Calculated properties

Crystal; Space group; System; Theory; Remark; Result; lab value
infinite-layer CuCaO2; -; -; GGA-PBEsol; -; "density of states within about 0.2 eV of the Fermi level 0.177 states/eV per atom; mean Fermi velocity 6.650 10⁵ m/s; shear modulus (Hill average) 71.32 GPa; Young's modulus (Hill average) 181.9 GPa; elastic constant C11 330.1 GPa; elastic constant C12 158.6 GPa"; -
PbBa; Cmcm; (001) biaxial strain, ε = -0.8%; GGA-PBEsol; -; "density of states within about 0.2 eV of the Fermi level 0.429 states/eV per atom; energy relative to the unstrained cell 0.904 meV/atom; mean in-plane stress, positive in tension -0.463 GPa"; -
BaPtZnGa; R3m; -; GGA-PBEsol; -; "density of states within about 0.2 eV of the Fermi level 0.490 states/eV per atom; mean Fermi velocity 5.513 10⁵ m/s"; -
NiRu5; P-6m2; -; TPSS; -; density of states within about 0.2 eV of the Fermi level 0.966 states/eV per atom; -
Pd4GeSi; C2/m; -; r²SCAN; -; density of states within about 0.2 eV of the Fermi level 0.454 states/eV per atom; -
Pt3PdTe4; Cm; -; r²SCAN; -; density of states within about 0.2 eV of the Fermi level 0.490 states/eV per atom; -
TaNb3N4; R-3m; at 2.5 GPa; GGA-PBEsol; -; density of states within about 0.2 eV of the Fermi level 0.437 states/eV per atom; -
CoCuGe2; Pmn21; -; GGA-PBE; -; density of states within about 0.2 eV of the Fermi level 0.396 states/eV per atom; -
orthorhombic IrSi; -; at a pressure of 5 GPa; MS2; -; density of states within about 0.2 eV of the Fermi level 0.356 states/eV per atom; -
IrCuAl; Imma; at 12 GPa; GGA-PBEsol; -; density of states within about 0.2 eV of the Fermi level 0.496 states/eV per atom; -
L12 Ni3Fe; Pm-3m; on the lattice of Ni3Al; r²SCAN; -; "density of states within about 0.2 eV of the Fermi level 0.600 states/eV per atom; spin polarisation near the Fermi level -56.32 %; largest spin moment on one atom 3.172 μB"; unstrained Ni3Fe (Cu3Au type (L1_2), Pm-3m): ordered moment = 2.97 μB (for Fe, 298 K, neutron diffraction and magnetization)
VTa4N5; P-6m2; (0001) biaxial strain, ε = -1.6%; WC; -; density of states within about 0.2 eV of the Fermi level 0.058 states/eV per atom; -
Nb6CN2; P-3m1; under biaxial strain of -3% in the (0001) plane, other dimensions fixed; AM05; doubtful: the average over energy may be far from the value at the Fermi level itself, and can even change the other way; density of states within about 0.2 eV of the Fermi level 0.427 states/eV per atom; -
NbMoCN; P3m1; +1% uniaxial strain along [0001]; LDA; -; "density of states within about 0.2 eV of the Fermi level 0.373 states/eV per atom; mean Fermi velocity 3.222 10⁵ m/s"; -
Zr4CN3; Cmmm; (001) biaxial strain, ε = +0.75%; LDA; -; density of states within about 0.2 eV of the Fermi level 0.290 states/eV per atom; -
fcc Ga; -; -; PBE+D3; -; "density of states within about 0.2 eV of the Fermi level 0.379 states/eV per atom; mean Fermi velocity 16.37 10⁵ m/s"; -